Calculated properties

When Pt_{Zr} in m-ZrO2 (spin magnetic moments of 0 and 1 μB in charge states -2 and -3, respectively) is calculated with HSE06 (remark: one charge is never the lowest (negative U); such energies were too low in their lab check), the E_opt (vertical), electron photoionization to the conduction band from charge -3 is 1.86 eV.